DFT results

Crystal & Space group & Case & Theory & Remark & Result \\
\hline
gallium(III) arsenide (GaAs) & F$\bar{4}$3m & gallium antisite on the arsenic sublattice at the Ga-core Lomer dislocation, Burgers vector 1/2⟨110⟩, line along ⟨110⟩, glide plane (001), core structure: 5/7 ring, one defect per 16.0 Å of line & HSE06 on r2SCAN geometries & the same calculation in r2SCAN missed its lab check in Si; may be much too strong, as the cell's other dislocations add to the shear; the crystal between the cell's cores is strongly sheared & binding energy of the defect to the dislocation, positive for attraction, Fermi level 47% of the way from VBM to CBM, charge state 0 at the core vs -1 in the bulk 0.86 eV; E$_b$ to the dislocation (q = +1, E$_b$ > 0 attractive) 1.37 eV; E$_b$ to the dislocation (q = 0, E$_b$ > 0 attractive) 1.17 eV; E$_b$ to the dislocation (q = -1, E$_b$ > 0 attractive) 0.86 eV \\
silicon carbide (SiC) & F$\bar{4}$3m & substitutional Ga on the Si site at the C-core 30° Shockley partial, Burgers vector 1/6⟨112⟩, line along ⟨110⟩, glide plane (111), core structure: glide set, with its core atoms paired along the line, one defect per 12.3 Å of line & r²SCAN & this method missed its lab check in Si & E$_b$ to the dislocation (q = -1, E$_b$ > 0 attractive) 0.45 eV; E$_b$ to the dislocation (q = 0, E$_b$ > 0 attractive) 0.87 eV \\
silicon (Si) & Fd$\bar{3}$m & Si vacancy at the vacancy-type Frank partial, Burgers vector 1/3⟨111⟩, line along ⟨110⟩, fault plane (111), core structure: 5/7 ring, with every atom fourfold, one defect per 15.4 Å of line & HSE06 on r2SCAN geometries & the same calculation in r2SCAN missed its lab check; may include the metastable core's own relaxation & E$_b$ to the dislocation (q = 0, E$_b$ > 0 attractive) 2.85 eV; E$_b$ to the dislocation (q = +1, E$_b$ > 0 attractive) 3.19 eV; E$_b$ to the dislocation (q = -1, E$_b$ > 0 attractive) 2.90 eV \\